DFT results

scalar-relativistic PBE0 predicts that a single gas-phase pair of neutral O and Rh atoms (lowest electronic state found, head-on collision, by centre-of-mass energy) (remark: not checked against measurements) has a distance of closest approach (at 1 eV) of 1.334 Å, a distance of closest approach (at 3 eV) of 1.290 Å, a distance of closest approach (at 10 eV) of 1.188 Å, a distance of closest approach (at 30 eV) of 1.034 Å, a distance of closest approach (at 100 eV) of 0.826 Å and a distance of closest approach (at 300 eV) of 0.642 Å.
LDA on r²SCAN+rVV10 geometries predicts that a freestanding ZrO2 membrane with (111) faces and 5 cation layers, derived from the centrosymmetric Pbcn polymorph (indexed on a 5.0 × 5.6 × 5.2 Å cell, with 4 H2O taken up on each face per 48 Å² cell) (remark: not checked against measurements; the Pbcn crystal isn't quite a minimum; some molecules are loosely bound and turn easily; sensitive to the arrangement of H) has a magnitude of the difference between its faces' vacuum levels of 0.00 eV.
LAK on r²SCAN geometries gives indium-doped germanium (Fd-3m) with a substitutional dopant concentration of 8.1×10²⁰ cm⁻³ (1.85 at.%) (periodic array of neutral dopants, at the undoped r2SCAN lattice, no spin-orbit coupling, conduction band edge taken at L) (remark: not checked against measurements) a number of free holes per dopant of 1.
HSE06 on r²SCAN geometries predicts that a Zn atom (neighbours O at 1.94, 1.97, 2.02 and 2.06 Å; H at 1.81 Å; nearest metal Ga at 2.85 Å; 1.81 Å from the defect) at interstitial H (charge 0; as H on metal; nearest metals Zn at 1.8 Å, Zn at 1.9 Å, Ga at 2.5 Å, Zn at 2.8 Å and Ga at 3.2 Å) in amorphous InGaZnO4 generated with a cooling rate of 3 K/ps (remark: a learned potential made the glass; the structure isn't a minimum in HSE06; the isotropic part lacks core polarization; this form is never the stable one in HSE06) has an isotropic ⁶⁷Zn hyperfine coupling of -72.5 MHz, a principal ⁶⁷Zn hyperfine value (smallest in size) of -59.3 MHz, a principal ⁶⁷Zn hyperfine value (middle in size) of -70.9 MHz and a principal ⁶⁷Zn hyperfine value (largest in size) of -87.4 MHz.
r²SCAN with semicore states gives a Ga atom (bonded to 4 O at 1.80 to 1.86 Å) in amorphous indium gallium zinc oxide with an atomic ratio of In:Ga:Zn = 1:1:2 (defect-free, quenched sample 3) (remark: such values missed their lab check; a learned potential made the glass) a quadrupole coupling C_Q of ⁷¹Ga of 12.8 MHz.
r2SCAN predicts that ZrO2 (polar orthorhombic Pca2₁) doped with Sc on 6.25% of the cation sublattice and charge-balanced by vacancies on 1.56% of O sites ((001) film at 0% biaxial strain, one quasi-random Zr30Sc2O63 cell, single domain, axis 1 the long one and 3 along the polarization as counted from fluorite) (remark: not checked against measurements) has an elastic constant C11 of 343 GPa, an elastic constant C22 of 378 GPa, an elastic constant C33 of 381 GPa, an elastic constant C23 of 126 GPa, an elastic constant C13 of 103 GPa and an elastic constant C12 of 134 GPa.
r2SCAN gives Zn_Si in β-Si3N4 (net spin 1 μB at charge -1 and 0 μB at charge -2) (remark: from an extrapolated curve; such values missed their lab check) a relaxation energy (charge -1, from the geometry of charge -2) of 0.49 eV and a Huang Rhys factor (charge -1, from the geometry of charge -2) of 6.3.
transition-state theory on rev-vdW-DF2//r²SCAN+rVV10 predicts that the reaction O-H* + HfCl4 → O-HfCl3* + HCl at a full inhibitor layer of acetylacetone (enol) (bound by Hacac + OH* → C5H7O2* + H2O; 3.1 per nm²), less one molecule per cell, on amorphous Ta2O5 with 4.7 OH per 100 Å² of surface (1.27 nm² cell, gas at 10 Pa) (remark: not checked against measurements; one patch of a glass that a learned potential made; the slab has a lower form; with estimated vibrations) has a Arrhenius activation energy of desorption of the gaseous product (250 °C) of 0.31 eV and a log10 of the rate constant of desorption of the gaseous product in s⁻¹ (250 °C) of 12.5.